Computed values

Calculations on the reaction HfI4 → HfI3* + I* at a full inhibitor layer of aniline (bound by aniline → C6H6N* + ½ H2; 2.0 per nm²), less one molecule per cell, on clean W(110) surface (simulation cell cross-section 1.48 nm²) with rev-vdW-DF2//r2SCAN+rVV10 (remark: not checked against measurements; from a constrained structure, not a true saddle) yield a transition-state energy (relative to the separated reactants) of -4.28 eV and a shift of the transition-state energy by the inhibitor (inhibited less uninhibited surface, each at its best site) of 0.42 eV.

With rev-vdW-DF2//r2SCAN+rVV10, we obtain for the reaction [CHO2]* + MoO2Cl2 → Cl* + [CHO2]MoO2Cl* at a full inhibitor layer of HCOOH (bound by HCOOH + OH* → CHO2* + H2O; 4.5 per nm²), less one molecule per cell, on non-crystalline Al₂O₃ with 7.2 surface OH groups per square nanometer (simulation cell cross-section 1.11 nm²) (remark: not checked against measurements; one patch of a glass that a learned potential made; other bonds change too; the slab has a lower form) a transition-state energy (relative to the separated reactants) of 0.19 eV, an activation barrier (from the adsorbed state) of 0.93 eV and a reaction energy (from the separated reactants to the adsorbed products) of -0.26 eV.

Calculations on the reaction [CH3O3S]* + Mo(CO)6 → [CH3O3S]Mo(CO)5* + CO at a full inhibitor layer of methanesulfonic acid (bound by MeSO3H + OH* → CH3SO3* + H2O; 3.4 per nm²), less one molecule per cell, on non-crystalline SiO₂ with 4.1 surface OH groups per square nanometer (simulation cell cross-section 1.45 nm²) with optB88-vdW//r2SCAN+rVV10 (remark: not checked against measurements; one patch of a glass that a learned potential made; the slab has a lower form) yield a transition-state energy (relative to the separated reactants) of 0.53 eV, an activation barrier (from the adsorbed state) of 1.64 eV, a reaction energy (from the separated reactants to the adsorbed products) of 0.16 eV and a reaction energy (from the separated reactants to the separated products) of 0.38 eV.

With HSE06-D3(BJ)//r2SCAN+rVV10, we obtain for the reaction O-H* + Ru(tmm)(CO)3 → O-Ru(CO)3(tmm·H)* (Ru(tmm)(CO)3 = tricarbonyl(trimethylenemethane)ruthenium) at a full inhibitor layer of aniline (bound by aniline + OH* → C6H6N* + H2O; 3.9 per nm²), less one molecule per cell, on non-crystalline Ta₂O₅ with 4.7 surface OH groups per square nanometer (simulation cell cross-section 1.27 nm²) (remark: not checked against measurements; one patch of a glass that a learned potential made; the slab has a lower form) a transition-state energy (relative to the separated reactants) of 0.64 eV, an activation barrier (from the adsorbed state) of 1.29 eV, a shift of the transition-state energy by the inhibitor (inhibited less uninhibited surface, each at its best site) of 0.50 eV and a reaction energy (from the separated reactants to the adsorbed products) of -0.57 eV.

Calculations on the reaction [C7H5O2]* + Ru(tmm)(CO)3 → [C7H5O2]Ru(tmm)(CO)2* + CO (Ru(tmm)(CO)3 = tricarbonyl(trimethylenemethane)ruthenium) at a full inhibitor layer of benzoic acid (bound by PhCOOH + NH2* → C7H5O2* + NH3; 4.3 per nm²) on NH₂/NH-terminated amorphous Si₃N₄ (4.3 NH₂/nm², 4.3 NH/nm²) (simulation cell cross-section 1.16 nm²) with HSE06-D3(BJ)//r2SCAN+rVV10 (remark: not checked against measurements; from a constrained structure, not a true saddle; its edge-sharing tetrahedra may be unusually reactive; one patch of a glass that a learned potential made; the slab has a lower form) yield a transition-state energy (relative to the separated reactants) of 5.18 eV and an activation barrier (from the adsorbed state) of 5.71 eV.

Calculations on the reaction Ru(dmpd)2 → C14H21Ru* + H* (by C-H scission; Ru(dmpd)2 = bis(2,4-dimethylpentadienyl)ruthenium) on clean Mo(110) surface (simulation cell cross-section 1.12 nm²) with rev-vdW-DF2//r2SCAN+rVV10 (remark: r2SCAN+rVV10 missed its lab check on barriers) yield a transition-state energy (relative to the separated reactants) of -3.92 eV.

Calculations on the reaction Si-O + NH3 → Si-NH2 + H-O of one molecule with one Si-O bond in vitreous Si₄O₅N₂ (typical-bond average, N = 3) with PBE0-D3(BJ) on r2SCAN+rVV10 geometries (remark: barely checked against measurements; a learned potential made the glass; probably about 0.2 eV too low, to judge by coupled cluster on molecules; at some sites the attacked bond doesn't fully break) yield a transition-state energy (relative to the free gas and the empty glass) of 2.20 eV and an activation barrier (from the molecule's lowest state beside the bond) of 2.22 eV.

Calculations on the reaction N-H* + Mo(NtBu)2(NMe2)2 → N-Mo(NtBu)2(NMe2)* + HNMe2 (Mo(NtBu)2(NMe2)2 = bis(tert-butylimido)bis(dimethylamido)molybdenum) on AlN(0001), with NH2 on three in four of the top Al atoms and NH3 on the rest (1.00 nm² cell) with rev-vdW-DF2//r2SCAN+rVV10 (remark: r2SCAN+rVV10 missed its lab check on barriers; a lower path may exist; the polar slab has an unscreened field) yield a transition-state energy (relative to the separated reactants) of 0.48 eV.

With optB88-vdW//r2SCAN+rVV10, we obtain for the reaction SiH3(NiPr2) → SiH3* + NiPr2* (SiH3(NiPr2) = (diisopropylamino)silane) at a full inhibitor layer of butanethiol (bound by BuSH → C4H9S* + ½ H2; 5.7 per nm²) on clean Ru(0001) surface (simulation cell cross-section 1.57 nm²) (remark: not checked against measurements; from a constrained structure, not a true saddle; the inhibitors move aside, over an unknown barrier) a transition-state energy (relative to the separated reactants) of 5.25 eV, an activation barrier (from the adsorbed state) of 5.77 eV and a shift of the transition-state energy by the inhibitor (inhibited less uninhibited surface, each at its best site) of 7.42 eV.

With optB88-vdW//r2SCAN+rVV10, we obtain for the reaction Ru(dmbd)(CO)2* + H2 → Ru(dmbd)(CO)2(H2) (which leaves the surface) on amorphous HfO₂ (6.7 OH/nm²) after the reaction Ru(dmbd)(CO)₃ → Ru(dmbd)(CO)₂* + CO (simulation cell cross-section 1.19 nm²) (remark: not checked against measurements; a lower path may exist; one patch of a glass that a learned potential made; the precursor's own reaction is doubtful; the reference surface relaxed to a lower form; the saddle may be that of another motion) a transition-state energy (relative to the separated reactants) of 0.49 eV.

Calculations on the reaction Ru(tmm)(CO)3 → Ru(tmm)(CO)2* + CO (Ru(tmm)(CO)3 = tricarbonyl(trimethylenemethane)ruthenium) at a full inhibitor layer of bis(dimethylamino)dimethylsilane (bound by SiMe2(NMe2)2 + H* → SiC4H12N* + C2H7N; 1.9 per nm²), less one molecule per cell, on model ruthenium native oxide, disordered RuO₂ on Ru(0001), OH density 3.8 per nm² (simulation cell cross-section 1.57 nm²) with rev-vdW-DF2//r2SCAN+rVV10 (remark: not checked against measurements; an unconfirmed saddle; its electronic state is in doubt; one patch of a glass that a learned potential made) yield a transition-state energy (relative to the separated reactants) of 0.88 eV, an activation barrier (from the adsorbed state) of 1.56 eV and a shift of the transition-state energy by the inhibitor (inhibited less uninhibited surface, each at its best site) of 0.29 eV.

Calculations on the reaction Si-Si + HF → Si-F + H-Si of one molecule with one Si-Si bond in Si-rich hydrogenated amorphous silicon nitride (a-SiN:H, 13 at.% H, Si₅₂N₅₆H₁₆ supercell) (at one 2.44 Å bond picked for a low product, with the attacked Si bonded to 3 N and 1 Si, and the leaving Si to 3 N and 1 Si at angles of 90°, 114° and 119° to the bond) with r2SCAN on r2SCAN+rVV10 geometries (remark: barely checked against measurements; the glass is a bond-switching model; probably about 0.2 eV too low, to judge by coupled cluster on molecules; the highest of 2 saddles; a higher saddle may lie on the way) yield a transition-state energy (relative to the free gas and the empty glass) of 1.48 eV and an activation barrier (from the molecule's lowest state beside the bond) of 0.51 eV.